First-principles data

amorphous In-Ga-Zn oxide (In:Ga:Zn = 1:3:2), In atom (bonded to 5 O; 3.11 Å from the defect) at interstitial H (charge +1; as a hydroxyl; nearest metals Zn at 2.3 Å, In at 2.6 Å, Ga at 2.8 Å, Zn at 2.9 Å and Ga at 2.9 Å) / DFT (r2SCAN) (remark: such values missed their lab check, which had only other elements; a learned potential made the glass; includes a lasting rearrangement of the glass; the sign means little, as η is near 1) / ¹¹⁵In NMR quadrupolar coupling parameter C_Q -245 MHz / EFG asymmetry parameter η 1
amorphous indium-zinc oxide (2:1 In:Zn), In atom (bonded to 6 O; 3.37 Å from the defect) at an O vacancy with one H 3.3 Å away (charge -1; as H on metal; the missing O was bonded to 3 In and 1 Zn; the metals nearest to the vacant site are In at 1.8 Å, In at 1.9 Å, In at 2.0 Å, In at 3.4 Å and In at 3.5 Å) / HSE06 on r²SCAN geometries (remark: such values missed their lab check, which had only other elements; a learned potential made the glass; metals trap two of the electrons, and in HSE06 such forms are almost never as stable as charge +1) / ¹¹⁵In NMR quadrupolar coupling parameter C_Q -202 MHz
amorphous In2O3, In atom (with a share of the trapped electrons; neighbours O at 2.15, 2.20, 2.21 and 2.29 Å; nearest metal In at 2.78 Å; 3.07 Å from the defect) at interstitial H (charge -1; as a hydroxyl; nearest metals In at 2.5 Å, In at 2.6 Å, In at 2.7 Å, In at 2.9 Å and In at 3.0 Å) / DFT (r2SCAN) (remark: such values missed their lab check, which had only other elements; a learned potential made the glass; it may ionize in a larger cell; metals trap two of the electrons, and in HSE06 such forms are almost never as stable as charge +1) / ¹¹⁵In NMR quadrupolar coupling parameter C_Q -132 MHz / EFG asymmetry parameter η 0.33
amorphous indium-gallium oxide (1:5 In:Ga), In atom (bonded to 6 O; 2.56 Å from the defect) at interstitial H (charge +1; as a hydroxyl; nearest metals Ga at 2.2 Å, Ga at 2.5 Å, In at 2.6 Å, Ga at 2.8 Å and Ga at 3.0 Å) / LAK on r²SCAN geometries (remark: such values missed their lab check, which had only other elements; a learned potential made the glass) / ¹¹⁵In NMR quadrupolar coupling parameter C_Q 65 MHz
a-In–Ga–Zn–O with cation ratio In:Ga:Zn = 1:1:2, In atom (bonded to 5 O; 3.20 Å from the defect) at interstitial H (charge -1; as a hydroxyl; nearest metals Zn at 2.5 Å, Zn at 2.6 Å, Ga at 2.7 Å, In at 2.9 Å and Zn at 3.0 Å) / LAK on r²SCAN geometries (remark: such values missed their lab check, which had only other elements; a learned potential made the glass; metals trap two of the electrons, and in HSE06 such forms are almost never as stable as charge +1; includes a lasting rearrangement of the glass) / ¹¹⁵In NMR quadrupolar coupling parameter C_Q 199 MHz
a-In–Ga–Zn–O with cation ratio In:Ga:Zn = 2:1:2, In atom (bonded to 6 O; 2.95 Å from the defect) at interstitial H (charge -1; as a hydroxyl; nearest metals Zn at 2.4 Å, Zn at 2.5 Å, In at 2.7 Å, In at 2.9 Å and In at 3.0 Å) / LAK on r²SCAN geometries (remark: such values missed their lab check, which had only other elements; a learned potential made the glass; it may ionize in a larger cell; metals trap two of the electrons, and in HSE06 such forms are almost never as stable as charge +1; includes a lasting rearrangement of the glass) / ¹¹⁵In NMR quadrupolar coupling parameter C_Q 224 MHz
amorphous indium-zinc oxide (5:1 In:Zn), In atom (bonded to 5 O; to 6 O without the defect; 2.54 Å from the defect) at an O vacancy (charge 0; the missing O was bonded to 2 In and 1 Zn; nearest metals Zn at 1.7 Å, In at 2.1 Å, In at 2.5 Å, Zn at 2.7 Å and In at 3.0 Å) / HSE06 on r²SCAN geometries (remark: such values missed their lab check, which had only other elements; a learned potential made the glass; it may ionize in a larger cell) / ¹¹⁵In NMR quadrupolar coupling parameter C_Q -259 MHz
amorphous indium-gallium oxide (2:1 In:Ga), In atom (bonded to 4 O; 2.97 Å from the defect) at an O vacancy (charge +2; the missing O was bonded to 4 In; nearest metals In at 2.3 Å, In at 2.4 Å, In at 2.5 Å, In at 2.8 Å and In at 3.0 Å) / LAK on r²SCAN geometries (remark: such values missed their lab check, which had only other elements; a learned potential made the glass) / ¹¹⁵In NMR quadrupolar coupling parameter C_Q 242 MHz